First-principles data

We ran rev-vdW-DF2 on the reaction NH3* → NH2* + H* on Mo(110) precovered with 3.6 Br per nm² (1.12 nm² cell) (remark: this method missed its lab check on clean surfaces' barriers) and found that its activation barrier from the adsorbed reactant is 0.72 eV, its reverse activation barrier from the separately adsorbed products is 1.51 eV and its energy of the transition state less that on the clean surface, both relative to the gas is -0.01 eV.

When the surface reaction CO2_ads → CO_ads + O_ads on Ru(10-15) with 8.9 × 10¹⁴ cm⁻² of preadsorbed O (A = 1.35 nm²) is calculated with optB88-vdW//rev-vdW-DF2 (remark: the same calculation in rev-vdW-DF2 missed its lab check on clean surfaces' barriers; the barrier may be too high, as the path starts above the reactants' lowest state; the layer rearranges into a higher form than its reference, and a lower one may exist; the search may have missed a lower arrangement of the layer), the activation barrier from the adsorbed reactant is 1.04 eV and the energy of the transition state relative to the gas-phase reactant is 0.62 eV.

We ran RPBE//rev-vdW-DF2 on CHOH* → CH* + OH* on Ir(111) and found that its activation barrier from the adsorbed reactant is 0.78 eV.

When the surface step TiI(ads) → Ti(ads) + I(ads) on C54-phase TiSi2(111) with Si termination is calculated with r2SCAN+rVV10//rev-vdW-DF2 (remark: the same calculation in rev-vdW-DF2 missed its lab check), the activation barrier from the adsorbed reactant is 0.83 eV.